Computed values

Fe9ZnCd2 (space group Cmmm) by GGA-PBEsol (remark: doubtful) -> mean interatomic distance between cadmium and its 12 nearest neighbouring atoms 2.694 angstrom